First-principles data

[rev-vdW-DF2] AlH₂(N(CH₃)₃) surface species on Al/Ru-terminated RuAl(110): shortest bond from adsorbate Al to surface Ru = 2.35 Å, shortest bond from adsorbate Al to surface Al = 2.72 Å, shortest bond from adsorbate H to surface Ru = 1.70 Å, Al-N bond length within the adsorbate = 2.02 Å, C-N bond length within the adsorbate = 1.49 Å, Al-H bond length within the adsorbate = 1.93 Å